Calculations on perovskite SrZrO3 with 1 Y for Zr and 1 Nb for Zr in 8 formula units (lowest arrangement found, stress-free, space group P-1, pseudocubic axes a ≤ b ≤ c) with PBEsol on r2SCAN+rVV10 geometries (remark: not checked against measurements) yield a mean Born effective charge of Nb along a of 7.27 e, a mean Born effective charge of Nb along b of 7.21 e, a mean Born effective charge of Nb along c of 6.74 e, a mean Born effective charge of Y along a of 4.41 e, a mean Born effective charge of Y along b of 4.48 e and a mean Born effective charge of Y along c of 4.57 e.